{"formula": "chalcopyrite MgSiN2", "sg": "I-42d", "case": "bands: hse06, direction: fastest, kelvin: 600, field: 100, length: 50", "xc": "ensemble Monte Carlo (on r2SCAN's valleys corrected by HSE06)", "Monte Carlo electron mobility along the field at 600 K [cm²/(V s)]": 85}
{"formula": "β-Si₃N₄", "sg": "No. 176", "case": "bands: hse06, direction: fastest, kelvin: 600, field: 100, length: 50", "xc": "ensemble Monte Carlo (on r2SCAN's valleys corrected by HSE06)", "Monte Carlo electron mobility along the field at 600 K [cm²/(V s)]": 85}